First-principles data

crystal, symmetry, system, functional, remark, result
ZrSiO4, I41/amd, "La on Zr's site next to N on O's site, charge 0, spin 1, about Cs symmetry, nucleus: Zr with 7 O at 2.05 to 2.30 Å and 1 N at 2.29 Å, 2.29 Å from the atom with the most spin", DD-PBE0 on HSE06 geometries, the ground state is unsure, quadrupole interaction constant eQV_zz/h for zirconium-91 -21.1 MHz; net unpaired spin inside the atomic Voronoi polyhedron -0.019 electrons
"rearranged form of bare monoclinic HfO2(001), then modified (O replaced by 2 F: 2.8 per nm²)", -, "recoil ejection of Hf from the surface, kick along the outward normal to the Hf atom, which has 4 Hf-O and 2 Hf-F bonds to the surface and lies 1.21 Å below the highest atom, 1.06 nm² cell at 0 K", r2SCAN, -, pre-kick mean Hf-O bond length to the surface 2.11 Å; pre-kick mean Hf-F bond length to the surface 2.08 Å; Bader charge on the kicked Hf atom before the kick 2.64 e; average Bader charge on the bonded F neighbours prior to recoil -0.73 e; average Bader charge on the bonded O neighbours prior to recoil -1.30 e
Si(111) with each topmost Si atom capped by a single OH group, -, "band of the torsion of OH bonded to Si (the higher in wavenumber of 2 such; one mode per cell) at the reacting site after the step O-H* + MoO2Cl2 → O-MoO2Cl* + HCl, 1.2 nm² cell", rev-vdW-DF2, not checked against measurements; an idealized termination; the product may have lower forms, infrared intensity per cell for polarization perpendicular to the surface 0.0 km/mol
Sb at an Ta site in a-Ta40W35Si25, -, mean over sites, PBEsol on r2SCAN geometries, not checked against measurements; a learned potential made the glass; only 2 sites gave a value, energy of substitution with Sb and Ta chemical potentials taken from the bulk elements 1.99 eV
adsorbate-free NiAl(110), -, "ordered monolayer of the phosphonic acid C2H7O3P (R-PO(OH)2 → RPO3H* + ½ H2, R = ethyl), 3.46 molecules per nm², 2 per cell", BEEF-vdW on rev-vdW-DF2 geometries, this kind of calculation missed its lab check; such changes were mostly too negative, work-function modification Δϕ due to the coating -1.66 eV
Ti diffusion along the Σ5 (001) twist grain boundary in bcc Mo, -, -, RPBE, the same calculation in r2SCAN missed its lab check, "Ti_Mo–V_Mo pair migration barrier along [310] 1.27 eV; Ti_Mo–V_Mo pair migration barrier along [-130] 1.27 eV; Ti interstitial/interstitialcy migration energy, [310] direction 1.26 eV; Ti interstitial/interstitialcy migration energy, [-130] direction 1.26 eV"
amorphous In-Zn-O with In:Zn = 1:2, -, "O atom (neighbours Zn at 1.92 Å (which has 4 O), Zn at 1.94 Å (4 O), In at 2.09 Å (5 O), Zn at 2.10 Å (5 O)), defect-free, quenched sample 4, 1 eV broadening, energy scale calibrated to ZnO's measured peak", r2SCAN with half a core hole, not checked against measurements; a learned potential made the glass, "O K-edge XANES peak height (absolute cross section, peak 1 of 3) 1.05 Mb; O K-edge absorption cross section at the 2nd of 3 peaks 0.85 Mb; oxygen K-edge X-ray absorption cross section at peak 3 of 3 0.46 Mb"
Mn-doped rocksalt ZnO with 16.7% of the cation sites substituted, -, "stress-free, one quasi-random Zn40Mn8O48 cell", LDA, "the same calculation in HSE06 missed its lab check; a structure has almost no gap, so the k-mesh may be too coarse", computed Eg (counting any defect levels) 0.0 eV
cubic yttrium sesquioxide, -, "germanium on the yttrium site neighboring hafnium on the yttrium site, in its lowest form at each charge", HSE06, the supercell may bias an open shell's anisotropy; not checked against measurements, "ΔE^f (q = -1, EF = Ev, hydrostatic, ΔV/V0 = -1.5%) 7 meV; ΔE^f (q = -1, EF = Ev, hydrostatic, ΔV/V0 = +1.5%) -16 meV; ΔEf at -2% biaxial strain in the (001) plane, lowest-energy defect orientation, q = -1, EF = E_VBM -142 meV; ΔEf at +2% biaxial strain in the (001) plane, lowest-energy defect orientation, q = -1, EF = E_VBM -217 meV; ΔE_form (-1% strain, uniaxial stress ∥ [110], q = -1, EF at VBM, most stable orientation) -71 meV; ΔE_form (+1% strain, uniaxial stress ∥ [110], q = -1, EF at VBM, most stable orientation) -62 meV"
niobium disilicide (NbSi2), P6222, chromium at an interstitial site, r2SCAN, -, q_Bader(Cr) -0.50 e; local magnetic moment on Cr 0 Bohr magnetons; relaxation volume 16.4 Å³; shortest chromium-silicon distance 2.15 Å; shortest chromium-niobium distance 2.53 Å
reaction Al(C2H5)3* → Al(C2H5)2* + C2H5* on the Al/Co termination of CoAl(110) precovered by CH2CHCH2 at 2.2 per nm², -, 0.91 nm² cell, harmonic transition-state theory on optB88-vdW//rev-vdW-DF2, "the same calculation in rev-vdW-DF2 missed its lab check on clean surfaces' barriers; an adsorbed state may be short-lived; no saddle, as the path falls straight to the products; may be too fast, as any rise to the separated fragments isn't counted", log10 k_fwd (s⁻¹) at 200 °C 8.7; log10 k_fwd (s⁻¹) at 300 °C 9.1; log10 k_fwd (s⁻¹) at 400 °C 9.4
"Si-O bond breaking by H2O, with assistance from HF, in the water-solvated Si(OH)2F-OSi(OH)3 cluster model of SiO2", -, "3 further explicit waters, etchant at 1 mol/L, an alternative to the lowest path found, associative path", ωB97M-V/SMD//B3LYP-D4, this method missed its lab check, Gibbs free energy of activation ΔG‡ at 25 °C for the greatest climb from the reactants or any previously reached minimum 62.1 kJ/mol
bilayer of GaSe-type Ga2SSe (Se-Ga-Ga-S from the bottom) on HfS2 in AbC AbbA stacking, -, "sites lettered from the bottom, anions in capitals, strained to a common lattice", rev-vdW-DF2, not checked against measurements, VBM energy with the top-side vacuum level set to zero -6.274 eV; CB edge position vs. top vacuum level -5.510 eV
orthorhombic Sb2Se3, Pnma, "F on Se's site, on the 4c site with 3 Sb neighbours at a mean 2.87 Å", r2SCAN+rVV10 with HSE06 band edges, this method missed its lab check on levels, ZPL for capture of a valence-band hole (initial charge state -1) 0.98 eV
LaF3 (0001), -, "ligand transfer F* + SiFCl3 → Cl* + SiF2Cl2, which hands Cl to a top La atom (originally bonded to 9 F), 1.33 nm² cell", r2SCAN+rVV10, not checked against measurements, "energy of the deepest well located, relative to the separated reactants -1.44 eV"
S at the Mo(110)/TaN(0001) coincidence interface with N-terminated WC-type TaN, -, "one solute atom per 1.05 nm², matched at 15:14 surface cells, rotated by 0.4°, TaN strained by 1.4% and -0.7%", RPBE, "the same calculation in r2SCAN missed its lab check; an idealized interface, with no sites tried inside the TaN; the fracture surfaces are metastable", "change in ideal work of separation per segregant atom, Rice-Wang thermodynamic model, segregant on the TaN fracture surface (negative if embrittling) -1.93 eV"
Ni2Al3, P-3m1, "vacancy-mediated migration of silver, on Ni's site, paired with a vacancy of Ni", optB86b-vdW on r2SCAN geometries, "the same calculation in r2SCAN missed its lab check; the whole cell distorts, so it may depend on the cell's size; an upper bound", activation energy of diffusion at a fixed vacancy concentration 2.51 eV
"slab model of the orthorhombic Pca21 Hf0.5Zr0.5O2 (010) surface (free-standing, 6 cation layers)", -, "polar axis c, Hf and Zr in alternate planes, 1×2 cell, bare", r2SCAN+rVV10, not checked against measurements; it may have no barrier to the lower form; only metastable, mean cation Bader charge QB in cation layer 1 from the higher-vacuum-level side 2.59 e; mean cation Bader charge QB in cation layer 2 from the higher-vacuum-level side 2.66 e; mean cation Bader charge QB in cation layer 3 from the higher-vacuum-level side 2.67 e; mean cation Bader charge QB in cation layer 4 from the higher-vacuum-level side 2.67 e; mean cation Bader charge QB in cation layer 5 from the higher-vacuum-level side 2.66 e; mean cation Bader charge QB in cation layer 6 from the higher-vacuum-level side 2.58 e
boron nitride (BN), F-43m, "carbon on the boron site neighboring oxygen on the nitrogen site, charge -1, spin 1/2, about Cs symmetry, nucleus: N with 3 B at 1.48 to 1.49 Å, 2.32 Å from the atom with the most spin", r2SCAN on HSE06 geometries, -, CQ(¹⁴N) -2.61 MHz; net unpaired spin inside the atomic Voronoi polyhedron 0.076 electrons
interstitial carbon near the interfaces of SiO2 with the two polar faces of 4H-SiC (model 3), -, "0.9 Å into the amorphous SiO2 from interface 1, the Si face, (0001), of 4H-SiC against SiO2, bonded to 1 C + 1 H at charge +2, bonded to 1 C + 1 H + 1 Si at charge -2", HSE06, one site in one model; the defect moves or rebonds away from this site; this method missed its lab check, "thermodynamic charge-state transition energy (+2/+1) measured from the valence band top of 4H-SiC 0.41 eV; +2/+1 transition level below the CBM of 4H-SiC 2.72 eV; E(+2/+1) − EV, with EV of amorphous SiO2 2.96 eV; (+2/+1) charge transition level below the CBM of amorphous SiO2 4.51 eV; thermodynamic charge-state transition energy (+1/0) measured from the valence band top of 4H-SiC 0.99 eV; +1/0 transition level below the CBM of 4H-SiC 2.15 eV"
"BaTiO3 (perovskite, 8 f.u. cell, 4 La in place of Ba, 4 Al in place of Ti)", -, "one quasi-random cell, stress-free, space group Cc", DD-PBE0 on r2SCAN+rVV10 geometries, not checked against measurements, computed Eg 3.8 eV
reaction TiBr4(g) + 2 (CH3)3CNH2(g) → TiN(s) + CH3C(CH2)CH3(g) + CH3C(CH3)NH(g) + 4 HBr(g) + CH3(g), -, -, RPBE//rev-vdW-DF2, "this method missed its lab check, putting depositions too far uphill", reaction energy (electronic) 5.40 eV; reaction Gibbs energy at 200 °C with all gaseous species at partial pressures of 1 bar 1.87 eV; reaction Gibbs energy at 300 °C with all gaseous species at partial pressures of 1 bar 1.29 eV; reaction Gibbs energy at 400 °C with all gaseous species at partial pressures of 1 bar 0.71 eV
3C-gallium monophosphide, -, "tellurium on the phosphorus site neighboring a phosphorus vacancy, charge 0, atom: Ga with 2 P at 2.40 Å, 1 Ga at 2.61 Å and 1 Te at 2.99 Å, 1.9 Å from the defect", HSE06 ΔSCF on r2SCAN geometries, "such values missed their lab check, which had only other elements; one k-point can split like atoms by about 0.3 eV", Ga 2p core-level shift relative to the perfect crystal 0.03 eV
titanium monosilicide (TiSi), Pnma, "vacancy-mediated migration of bismuth, on Si's site, paired with a vacancy of Si, axes b < c < a, rich limits set by the pure elements or spontaneous vacancies, ignoring other compounds", RPBE on r2SCAN geometries, the same calculation in r2SCAN missed its lab check; an upper bound; diffusion in real samples may be far faster, diffusion activation energy at the equilibrium vacancy concentration under Ti-rich conditions 3.28 eV; diffusion activation energy at the equilibrium vacancy concentration under Si-rich conditions 4.76 eV